| formula | functional | remark | result | observed |
|---|---|---|---|---|
| SrTiO3(100)/Si(100), fit 4 | r2SCAN+rVV10 with HSE06 band edges | - | valence band lineup (SrTiO3 measured from Si) -3.03 eV; conduction band lineup (SrTiO3 measured from Si) -0.806 eV | the interface of Si with SrTiO3: valence band offset 2.38 eV (Si's edge is the higher, film, depends on oxygen content, XPS), conduction band offset 0 eV (in size, photoemission) |
| P42/nmc Zn3P2(101) on I4/mmm La2O2Te(101) | r2SCAN+rVV10 with HSE06 band edges | - | valence band lineup (Zn3P2 measured from La2O2Te) 0.918 eV; conduction band lineup (Zn3P2 measured from La2O2Te) -0.527 eV | - |
| La2Hf2O7(110)/AlSb(110) | r2SCAN+rVV10 with HSE06 band edges | - | valence band lineup (La2Hf2O7 measured from AlSb) -2.97 eV; conduction band lineup (La2Hf2O7 measured from AlSb) 1.38 eV | - |
| As2Te3(201)/RbErO2(10-14) | r2SCAN+rVV10 with HSE06 band edges | 4f levels left out | valence band lineup (As2Te3 measured from RbErO2) 1.04 eV; conduction band lineup (As2Te3 measured from RbErO2) -3.39 eV | - |
| PbSe(100)/MgSiAs2(001), fit 2 | r2SCAN+rVV10 with HSE06 band edges | - | valence band lineup (PbSe measured from MgSiAs2) 0.557 eV; conduction band lineup (PbSe measured from MgSiAs2) -0.889 eV | - |
| Rb2S(110)/CoAl2O4(110), fit 2 | r2SCAN+rVV10 with HSE06 band edges | - | valence band lineup (Rb2S measured from CoAl2O4) 0.668 eV; conduction band lineup (Rb2S measured from CoAl2O4) -1.46 eV | - |
| Hf2N2S(01-11)/CaCN2(01-12) | r2SCAN+rVV10 with HSE06 band edges | - | valence band lineup (Hf2N2S measured from CaCN2) 1.43 eV; conduction band lineup (Hf2N2S measured from CaCN2) -1.68 eV | - |
| SrHBr(001)/Nb2Se9(001) | r2SCAN+rVV10 with HSE06 band edges | - | valence band lineup (SrHBr measured from Nb2Se9) -0.702 eV; conduction band lineup (SrHBr measured from Nb2Se9) 2.59 eV | - |
| RuGa2(001)/cubic GeTe(111) | r2SCAN+rVV10 with HSE06 band edges | - | valence band lineup (RuGa2 measured from GeTe) 0.329 eV; conduction band lineup (RuGa2 measured from GeTe) 0.637 eV | - |
| XeF4(11-1)/GeSb2Te4(0001) | r2SCAN+rVV10 with HSE06 band edges | - | valence band lineup (XeF4 measured from GeSb2Te4) -4.49 eV; conduction band lineup (XeF4 measured from GeSb2Te4) -0.0705 eV | - |
| BaZrN2(001)/tetragonal HfO2(001) | r2SCAN+rVV10 with HSE06 band edges | - | valence band lineup (BaZrN2 measured from HfO2) 5.12 eV; conduction band lineup (BaZrN2 measured from HfO2) 0.803 eV | - |
| SrCaSi(100)/tetragonal HfO2(100) | r2SCAN+rVV10 with HSE06 band edges | - | valence band lineup (SrCaSi measured from HfO2) 4.32 eV; conduction band lineup (SrCaSi measured from HfO2) -1.15 eV | - |
| ZnSe(110)/La2Hf2O7(110) | r2SCAN+rVV10 with HSE06 band edges | - | valence band lineup (ZnSe measured from La2Hf2O7) 2.09 eV; conduction band lineup (ZnSe measured from La2Hf2O7) -1.47 eV | - |
| BaO2(110)/Zn3Mo2O9(001) | r2SCAN+rVV10 with HSE06 band edges | - | valence band lineup (BaO2 measured from Zn3Mo2O9) 1.59 eV; conduction band lineup (BaO2 measured from Zn3Mo2O9) 1.04 eV | - |
| ZnCN2(100)/Si3Ge(210) [diamond structure (310)] | r2SCAN+rVV10 with HSE06 band edges | - | valence band lineup (ZnCN2 measured from Si3Ge) -2.23 eV; conduction band lineup (ZnCN2 measured from Si3Ge) 1.87 eV | - |
| AlGaAs2(100) [zincblende (110)]/Ca2SnO4(010), fit 3 | r2SCAN+rVV10 with HSE06 band edges | - | valence band lineup (AlGaAs2 measured from Ca2SnO4) 2.55 eV; conduction band lineup (AlGaAs2 measured from Ca2SnO4) -0.174 eV | - |
| hexagonal BN(0001)/Sb2Te3(0001) | r2SCAN+rVV10 with HSE06 band edges | - | valence band lineup (BN measured from Sb2Te3) -1.91 eV; conduction band lineup (BN measured from Sb2Te3) 3.39 eV | - |
| LiZnP(110)/CuGaSe2(110) | r2SCAN+rVV10 with HSE06 band edges | - | valence band lineup (LiZnP measured from CuGaSe2) 0.246 eV; conduction band lineup (LiZnP measured from CuGaSe2) 0.734 eV | - |
| rhombohedral InSe(0001)/BaSnO3(100) | r2SCAN+rVV10 with HSE06 band edges | - | valence band lineup (InSe measured from BaSnO3) 0.861 eV; conduction band lineup (InSe measured from BaSnO3) -0.599 eV | - |
| CuAlSe2(110)/MgSc2S4(110) | r2SCAN+rVV10 with HSE06 band edges | - | valence band lineup (CuAlSe2 measured from MgSc2S4) 1.26 eV; conduction band lineup (CuAlSe2 measured from MgSc2S4) 0.959 eV | - |
| CdTe(110)/BiOBr(001) | r2SCAN+rVV10 with HSE06 band edges | - | valence band lineup (CdTe measured from BiOBr) 2.28 eV; conduction band lineup (CdTe measured from BiOBr) 0.779 eV | - |
| LiRhO2(10-14)/InGaAs2(100) [zincblende (110)], fit 2 | r2SCAN+rVV10 with HSE06 band edges | - | valence band lineup (LiRhO2 measured from InGaAs2) -0.731 eV; conduction band lineup (LiRhO2 measured from InGaAs2) 2.09 eV | - |
| PbBr2(100)/BaSnO3(100) | r2SCAN+rVV10 with HSE06 band edges | - | valence band lineup (PbBr2 measured from BaSnO3) 0.780 eV; conduction band lineup (PbBr2 measured from BaSnO3) 1.71 eV | - |
| Fddd Sc2S3(001) on R-3m Sb2Te3(0001) | r2SCAN+rVV10 with HSE06 band edges | - | valence band lineup (Sc2S3 measured from Sb2Te3) -0.837 eV; conduction band lineup (Sc2S3 measured from Sb2Te3) 0.883 eV | - |
| R-3m NiCl2(0001) on R-3c Al2O3(0001) | r2SCAN+rVV10 with HSE06 band edges | - | valence band lineup (NiCl2 measured from Al2O3) -1.10 eV; conduction band lineup (NiCl2 measured from Al2O3) -5.06 eV | - |
| Pbcn CaNb2O6(110) on Fd-3m Si(100), fit 3 | r2SCAN+rVV10 with HSE06 band edges | - | valence band lineup (CaNb2O6 measured from Si) -3.92 eV; conduction band lineup (CaNb2O6 measured from Si) 0.253 eV | - |
| AgScO2(0001)/MoSe2(0001) | r2SCAN+rVV10 with HSE06 band edges | - | valence band lineup (AgScO2 measured from MoSe2) 0.382 eV; conduction band lineup (AgScO2 measured from MoSe2) 2.50 eV | - |
| P212121 BaSiO3(001) on R-3c LaAlO3(0001) | r2SCAN+rVV10 with HSE06 band edges | - | valence band lineup (BaSiO3 measured from LaAlO3) 0.0516 eV; conduction band lineup (BaSiO3 measured from LaAlO3) 1.27 eV | - |
| F-43m BeTe(110) on P4mm BaTiO3(110), fit 3 | r2SCAN+rVV10 with HSE06 band edges | - | valence band lineup (BeTe measured from BaTiO3) 3.05 eV; conduction band lineup (BeTe measured from BaTiO3) 2.15 eV | - |
| SrMg2As2(0001)/hexagonal MoS2(0001) | r2SCAN+rVV10 with HSE06 band edges | - | valence band lineup (SrMg2As2 measured from MoS2) 1.09 eV; conduction band lineup (SrMg2As2 measured from MoS2) 1.50 eV | - |
| AgAlSe2(110)/AlAs(110) | r2SCAN+rVV10 with HSE06 band edges | - | valence band lineup (AgAlSe2 measured from AlAs) -0.504 eV; conduction band lineup (AgAlSe2 measured from AlAs) -0.171 eV | - |
| InN(11-20)/tetragonal BaTiO3(110) | r2SCAN+rVV10 with HSE06 band edges | - | valence band lineup (InN measured from BaTiO3) 1.60 eV; conduction band lineup (InN measured from BaTiO3) -1.00 eV | - |